DFT results

1. SiC: 4H-SiC with 3 C and 1 H added, and 1 Si removed, in charge state +1, structure a2a257: our DFT code (PBEsol) E − E_start -9.79 eV
2. LaNiAl (C2/m): r2SCAN mean atomic volume 21 Å3/atom
3. GeSiS3 (P21/c), P atom occupying a S lattice site (PS): the study of a defect (r²SCAN+rVV10, against HSE06's band edges, with one trapped carrier's self-interaction removed) E_f(defect) at EF = (EV + EC)/2 for the most favorable chemical potentials 0.89 eV
4. NaLuO2 (C2/c): r2SCAN low-frequency dielectric constant 15
5. H|Ge1Si1|Br at +2.5% strain with 5×10¹² electrons per cm²: VASP (PBE, rigid bands) Stark shift ΔEg -3 meV
6. TiNiAl5 (P4/mmm): r2SCAN formation enthalpy -0.4 eV atom⁻¹
7. Mn(OH)2·2H2O (C2/m): r²SCAN+rVV10 net magnetic moment μ 0.3 Bohr magnetons per atom
8. LuYNi (Pnma): r2SCAN net magnetic moment μ 0.0 Bohr magnetons per atom
9. Ni3Ga4 (P4/mmm): r2SCAN formation enthalpy -0.3 eV atom⁻¹
10. K2PdF6 (P-3m1): HSE06 calculated smallest valence-to-conduction band separation at the same k-point 4.39 eV
11. CsTeF5 (Pnma): r2SCAN ρ 4.45 g/cc, E_hull (compound itself excluded from the hull) 26 meV atom⁻¹, crystal binding energy relative to isolated atoms 3.61 eV atom⁻¹ [lab value: density = 4.12 g/cm³ (orthorhombic, single crystal, measured density)]
12. K7NaSc8Cl16F16 (Fmm2): HSE06 calculated bandgap energy 6.0 eV
13. Rh2As(111) slab (Fm-3m): learned potential, on a structure that it relaxed and DFT didn't hydrogen adatom adsorption energy Ead predicted by an ML potential on its own relaxed structure 0.15 eV, adsorption energy E_ads of CH3 (structure optimized and energy computed with a machine-learning interatomic potential) 0.80 eV, difference in adsorption energies (H minus CH3) from geometry optimisation with a machine-learned force field -0.65 eV
14. Zr3Si5/Si (1/3 Al in plane 2, doping 3 × 10²⁰ cm⁻³): PBEsol interface lineup with HSE06 bulk band edges including spin-orbit coupling n-type barrier height φBn 0.438 eV
15. cubic BaSi2(100) slab: PBE work function Φ 3.2 eV
16. LiOsAl (P4/nmm): a learned potential, on a structure that the potential relaxed and DFT didn't volume after relaxation with a machine-learning interatomic potential instead of DFT 14.64 Å3/atom, MLFF formation energy E_form of the MLFF-optimised structure without DFT re-optimisation -0.173 eV atom⁻¹, energy relative to competing phases from a machine-learning potential, on a geometry optimized with the potential but not with DFT 118 meV atom⁻¹
17. LiMgPtIn(111) slab (F-43m): r²SCAN+rVV10 surface formation energy 1.1 J/m^2
18. BaRh2B2H (I4/mmm): r2SCAN net magnetic moment μ 0.0 Bohr magnetons per atom
19. ZnTe, doped with 10^16.15 cm⁻³ As, grown at 550 °C with anion share 0.5: our DFT code (r²SCAN) (remark: an upper limit) log10 of the compensating charge density in e/cm³ 12
20. β-PbO (Pbcm): r²SCAN+rVV10 net magnetic moment μ 0.0 Bohr magnetons per atom
21. BaSrPtBi (F-43m): r2SCAN formation enthalpy -0.7 eV atom⁻¹
22. Gd2Ni2Al(100) slab (Immm): PET-MAD transition-state energy ETS for dissociative adsorption of N2 (ML force field for both relaxation and energies) 0.46 eV, E_ads(N2, molecular) (MLIP energies and geometries) -0.82 eV, MLIP energy of adjacent coadsorbed N2 fragments (MLIP-relaxed structures) -1.82 eV
23. Ba3SbO(110) slab (Pm-3m): r²SCAN+rVV10 surface formation energy 0.5 J/m^2
24. Sc6WO12 (R-3): r²SCAN with spin-orbit coupling r2SCAN spin splitting at the valence band maximum 0.000 meV, Rashba parameter at the VBM (r2SCAN) 0.00 eV Å, CBM spin splitting (r2SCAN) 0.000 meV, αR (CBM, r2SCAN) 0.00 eV Å, valley splitting at the valence band maximum (r2SCAN) 0.000 meV